HSE06 gives cubic ordered In0.75Ga0.25P [P-43m] a m*_DOS,h (HSE06) of 0.98 mₑ, a hole Fermi surface complexity factor (HSE06) of 2.2, a HSE06 hole effective mass along the lightest direction of 0.58 mₑ, a largest eigenvalue of the HSE06 hole effective mass tensor of 0.58 mₑ, a min[E_VB1(k) − E_VB2(k)] for the top two valence bands near the VBM (HSE06) of 0.00 eV and an assured hole Fermi surface complexity factor (HSE06) of 2.2.

PBEsol gives a (021) slab of orthorhombic Sc3Co2Ge3 [Cmcm] (without spin polarization) an E_surf of 1.57 J m-2.

HSE06, with a core hole and no reference predicts that Sr2Ti3O8 [C2/m] has a mean O 1s BE (HSE06 with a core hole) of 526.18 eV.

r2SCAN+rVV10 gives monoclinic Ca2RuGe2 [C2/m] a width of the photon-energy interval showing hyperbolic behaviour of 0.00 eV, a C*_ab of 3, a L* of 71, a CIELAB a* of 2, a CIELAB yellow-blue coordinate b* of -2 and a minimum plasma energy over polarizations of 1.97 eV.

derived from AMSET without the carriers' screening of phonons (r2SCAN's bands fitted to HSE06's, with spin-orbit coupling), and from the phonons' Boltzmann equation (r2SCAN+rVV10) gives HgCd4Ga2Se8 [I-4m2] (temperature: 600, bands: hse06, carriers: electrons, doping: 19) a dimensionless figure of merit at 600 K, optimised over electron concentration, with the phonon thermal conductivity scaled from 300 K of 0.213.

r²SCAN gives the (112) surface of Sr2Sn [Pnma] an E_surf of 0.63 J m-2.

r²SCAN gives orthorhombic La3NS3 [Pnma] a r2SCAN phonon thermal conductivity in the a direction at 300 K from Boltzmann transport theory of 1.30 W m⁻¹ K⁻¹, a b-axis lattice thermal conductivity at 300 K from the Boltzmann transport equation with r2SCAN of 3.60 W m⁻¹ K⁻¹, a c-axis phonon thermal conductivity κ_ph at T = 300 K (Boltzmann transport equation, r²SCAN meta-GGA) of 1.40 W m⁻¹ K⁻¹, a phonon mean free path at 50% cumulative lattice thermal conductivity at 300 K (BTE, r2SCAN) of 14.8 nm, an average LTC at 300 K excluding isotope scattering, from r2SCAN Boltzmann transport calculations of 2.11 W m⁻¹ K⁻¹ and a 4ph scattering rate Γ_4ph normalised by the total rate for heat-carrying modes at 300 K (BTE with r2SCAN force constants) of 5.4 %.

r²SCAN predicts that orthorhombic TiMoAs2 [Pmc21] has a minimum over directions of the phonon-limited resistivity ρ at 300 K (r2SCAN, with SOC correction if any) of 60.49 micro-ohm cm.

r²SCAN gives the (111) surface of Co19Si8B4 [C2] an E_surf of 2.36 J m-2.

phonons at Γ and the response to a field (r2SCAN+rVV10) predicts that orthorhombic CuHg2AlTe4 [Pmn21] has a static permittivity entered in the AMSET transport calculation of 15.4 and an effective polar phonon energy of 12 meV.

r²SCAN predicts that the (112) surface of Ti5AlSb2 [I4/mcm] has an E_surf of 1.76 J m-2.

r2SCAN+rVV10 predicts that monoclinic Ag2ZnSiO4 [Pc] has a maximum electromechanical coupling coefficient k_t² of 3.0 %, a maximum longitudinal piezoelectric strain coefficient of 16.9 pC/N, a maximum longitudinal piezoelectric constant e_33 of 0.64 C m⁻², a maximum e31,f of 0.87 C m⁻², a maximum piezoelectric voltage constant g_33 of 170.6 mV m/N and a largest ratio of the squared effective piezoelectric coefficient e31,f to the absolute permittivity of 10.3 GPa.

r²SCAN predicts that a (11-21) slab of trigonal ZnAlSbTe [P3m1] (remark: may be polar) has an E_surf of 0.59 J m-2.

r²SCAN predicts that orthorhombic Sr2Zn3 [Cmcm] has a r2SCAN resistivity of a square wire of width 8 nm at 300 K, including any spin-orbit correction of 37.5 micro-ohm cm, an electron momentum relaxation time at 300 K (Drude model) of 7.61 fs, a phonon-limited resistivity at 77 K from the Ziman formula (r2SCAN, including any spin-orbit correction) of 7.68 micro-ohm cm, a plasma energy ħω_p (r2SCAN) of 4.19 eV, a r2SCAN phonon-limited temperature coefficient of resistivity α at 300 K with any correction for spin-orbit coupling of 0.344 % per K and a resistivity along the most resistive direction divided by that along the least resistive (r²SCAN, any spin-orbit correction included) of 1.93.

r²SCAN gives orthorhombic ordered InAs0.25P0.75 [Amm2] a cell volume per atom of 26.4 Å³/atom.

Boltzmann equation in r2SCAN+U, with Ga's mass set to 52 predicts that CoGa2O4 [Fd-3m] (temperature: 300, mass of: Ga, mass: 52.0) (remark: without scattering by spins) has a κ_ph along b (300 K, Peierls–Boltzmann equation, r²SCAN+U, mass substitution on one element) of 24.74 W m⁻¹ K⁻¹ and a r²SCAN+U Boltzmann transport lattice thermal conductivity κ_lat along c at 300 K with one element assigned a different mass of 24.74 W m⁻¹ K⁻¹.